{"compound": "Si(100)-(2×1), with one H on each dimer atom", "system": "etch step (*Si)2(*SiH)SiBr + H2O(g) → (*Si)2SiBr(OH) + *SiH2 (H2O breaking the Si-Si dimer bond), 1.18 nm² cell", "method": "r2SCAN+rVV10", "change in outward dipole moment per cell from the initial surface to the transition state [e Å]": 0.39, "TS Hirshfeld charge (reacting O atom) [e]": -0.15, "TS Hirshfeld charge (reacting H atom) [e]": 0.09, "change in outward dipole moment per cell from the initial surface to the adsorbed products [e Å]": 0.16}
{"compound": "low-cristobalite SiO2(101) carrying 4.9 single silanol (≡Si–OH) sites per nm²", "system": "etch step (*O)3Ti(OH) + HF(g) + H2O(g) → (*O)3TiF + H2O(g) + H2O(g) (HF replacing OH, with H2O as the proton's relay; Ti in place of the reacting Si atom), simulation box with 1.63 nm² in-plane area", "method": "r2SCAN+rVV10", "remark": "the saddle covers only a later part of the step", "change in outward dipole moment per cell from the initial surface to the transition state [e Å]": -0.03}
{"compound": "a-Si3N4 surface model with 4.3 NH2 sites and 4.3 NH sites per nm²", "system": "etch step (*N)3SiF + HF(g) → (*N)2SiF2 + *NH (HF breaking the Si-N back bond, with a neighbouring group of the surface as the proton's relay), at the silicon atom that originally has one 1.61 Å Si-F bond and 1.74, 1.74 and 1.75 Å Si-N bonds, losing the 1.74 Å bond, 1.16 nm² per cell", "method": "r2SCAN+rVV10", "remark": "one patch of a glass that a learned potential made; one site of one small amorphous model; the saddle covers only a later part of the step; the surface is metastable, as it has a lower form", "change in outward dipole moment per cell from the initial surface to the transition state [e Å]": -0.03, "TS Hirshfeld charge (reacting Si atom) [e]": 0.53, "TS Hirshfeld charge (reacting F atom) [e]": -0.17}
{"compound": "Ge(110), with one H on each top Ge atom", "system": "etch step (*Ge)(*GeH)GeF2 + HCl(g) → (*Ge)GeClF2 + *GeH2 (HCl breaking the Ge-Ge chain bond; once the site has reacted with 1 HF), 1.36 nm² cell", "method": "r2SCAN+rVV10", "change in outward dipole moment per cell from the initial surface to the transition state [e Å]": -0.27, "TS Hirshfeld charge (reacting Cl atom) [e]": -0.13, "TS Hirshfeld charge (reacting H atom) [e]": -0.01, "change in outward dipole moment per cell from the initial surface to the adsorbed products [e Å]": -0.22}
{"compound": "dimerized Si0.5Ge0.5(100)-(2×1) with all dimer atoms singly capped by hydrogen", "system": "etch step (*Si)SiH3 + H(g) → *Si• + SiH4(g) (H• breaking the last Si-Si back bond; once the site has reacted with 2 H2), at a site with one Si that starts bonded to H at 1.48, H at 1.49, H at 1.49 and Si at 2.35 Å, whose 2.35 Å bond breaks, 1.22 nm² cell", "method": "r2SCAN+rVV10", "remark": "may include the relief of strain in an etched pit; one random arrangement of the alloy", "dipole moment change Δμ_z per cell (z pointing out of the surface, after minus before the step, any volatile product removed) [e Å]": 0.02}
{"compound": "H-covered AlN(000-1)", "system": "reaction GaH(g) → GaH* (adsorption of a growth species), H on three top atoms in four, 1.00 nm² cell", "method": "r2SCAN+rVV10", "change in the cell's outward dipole (with the molecule adsorbed, from the slab before adsorption) [e Å]": -0.65}